Computed values

NbNi₅ (F4̄3m, #216), at 4 GPa by r2SCAN → a 6.493 Å, density ρ 9.374 g/cm^3, mean nearest-neighbour distance 2.420 Å, shortest Nb–neighbor distance in the first coordination shell 2.693 Å, longest Nb–X distance (X = first-shell neighbor) 2.812 Å, volume change -1.631 %